Calculated properties

With r²SCAN, we obtain for Hf2CuSi2 [C2/m] a net magnetic moment of 0.00 μB per atom.